Crystal; Case; Functional; Remark; Result
amorphous SiO2 with one OH group per six Si atoms (Si36O75H6 model); reaction Si-OH + HF → Si-F + H2O of one molecule with one Si-OH bond, one site selected for low TS energy, d(Si–O) = 1.62 Å, ∠Si–O–H = 122°, attacked Si with 4 O neighbors, leaving O with 1 H and 1 Si; r2SCAN on r2SCAN+rVV10 geometries; "not checked against measurements; the glass is a bond-switching model; counted from a lower form of the glass"; initial-state energy (molecule next to the bond) referenced to the free gas and the bare glass -0.40 eV
aqueous conversion of [Ta(O2)2(OH)3]²⁻ (distorted pentagonal bipyramidal, singlet, ligand bound by 4 O) to [Ta(HO2)(O2)(OH)4]²⁻ (pentagonal bipyramidal, singlet, ligand bound by 3 O, protonated at O); "balanced by liquid water; ligand, in any protonation state: peroxide"; LC-ωPBE-D3(BJ)/SMD//B3LYP-D4 with no outer waters; not checked against measurements; standard Gibbs energy difference (products − reactants) at 25 °C 21.9 kJ mol⁻¹
bare Pt(111); "HfCl4 adsorbed on a full inhibitor layer of butanethiol (bound by BuSH → C4H9S* + ½ H2; 5.4 per nm²), 1.67 nm² cell"; rev-vdW-DF2//r2SCAN+rVV10; not checked against measurements; ΔE_ads for the molecularly adsorbed state (negative = stable) -0.32 eV
antipolar orthorhombic (Pbca) ZrO2 with Ti on 6.25% of the cation sites; clamped to the polar phase's (001) plane at +1% biaxial strain, in its own lowest orientation, one quasi-random Zr30Ti2O64 cell; r2SCAN+rVV10; not checked against measurements; energy referenced to the polar Pca21 film -9.0 meV per formula unit